First-principles data

rhombohedral Co$_4$Mn$_2$GeSb [R$\bar{3}$m, no. 166], -3% equibiaxial strain in (0001), other strain components zero by DFT (PBE) -> density of states within about 0.2 eV of the Fermi level 0.401 states/eV per atom, spin polarisation near the Fermi level 14.25 %, largest spin moment on one atom 3.373 μB
rhombohedral Al$_4$GaSc$_3$O$_{12}$ [R3, no. 146] by SevenNet-l3i5 (machine-learned potential) -> elastic constant C44 94.70 GPa, Poisson's ratio (Hill average) 0.283, longitudinal speed of sound in a polycrystal 8.727 km/s, transverse speed of sound in a polycrystal 4.798 km/s, elastic Debye temperature 741.5 K